Computed values

According to r2SCAN+rVV10//rev-vdW-DF2, the reaction Mo(N(CH3)2)2* → Mo(CH3NCH2)(N(CH3)2)* + H* on Mo/N-terminated β-Mo2N(001) (remark: this method puts whole depositions too far uphill) has a reaction energy (each species adsorbed separately) of -0.27 eV.

At the r2SCAN + Boltzmann transport with a constant mean free path level, Li5Sn2 (space group #166) (r2SCAN-optimized geometry) (remark: this method missed its lab check) shows an ordinary weak-field Hall coefficient at 295 K (negative if electron-like) (field along a) of 2.90 ×10⁻¹⁰ m³/C, an ordinary weak-field Hall coefficient at 295 K (negative if electron-like) (field along c) of 2.27 ×10⁻¹⁰ m³/C and an ordinary weak-field Hall coefficient at 295 K (negative if electron-like) (averaged over directions) of 2.69 ×10⁻¹⁰ m³/C.

According to B2GP-PLYP-D3(BJ)//ωB97X-D3(BJ), the gas-phase dissociative electron attachment e⁻ + Si(CH2Ph)F3 → SiF3 + CH2Ph⁻ (remark: not checked against measurements) has a thermochemical threshold energy at 0 K of 2.86 eV.

According to HISS + transition-state theory with r2SCAN prefactors, an interstitial H2 in amorphous InGaZnO_x (In:Ga:Zn = 10:1:1) (averaged over sites neighbouring voids) (remark: a learned potential made the glass; not checked against measurements) has a log10 of the lowest-barrier hop's rate per second (charge 0, from H2 to one H on metal and a hydroxyl, at 100 °C) of 5.6, a log10 of the lowest-barrier hop's rate per second (charge 0, from H2 to one H on metal and a hydroxyl, at 250 °C) of 7.4 and a log10 of the lowest-barrier hop's rate per second (charge 0, from H2 to one H on metal and a hydroxyl, at 400 °C) of 8.4.

At the r2SCAN-D4//ωB97X-D3(BJ) level, gaseous Si(iBu)Cl2 (name: dichloro(isobutyl)silicon) (remark: not checked against measurements) shows a vertical ionization energy of 8.11 eV, an adiabatic ionization energy of 7.01 eV, a vertical electron affinity of 1.10 eV and an anion vertical detachment energy of 2.69 eV.

At the HSE06 hybrid DFT level, Y3In5 (space group #63) (r2SCAN-relaxed structure, b < a < c) shows a mean Fermi velocity of 5.64 ×10⁵ m/s.

At the CCSD(T)//ωB97X-D3(BJ) level, the gas-phase ion-pair formation e⁻ + SiF(NMe2) → SiF⁺ + NMe2⁻ + e⁻ (remark: not checked against measurements) shows a thermochemical threshold energy at 0 K of 11.07 eV.

According to RPBE//r2SCAN+rVV10, the etch reaction HfF4(s) + Hacac(g) → HfF3(acac)(g) + HF(g) of bulk crystalline HfF4 (space group C2/c) (remark: only r2SCAN+rVV10 has a lab check's verdict) has an overall reaction energy per atom removed of 0.53 eV.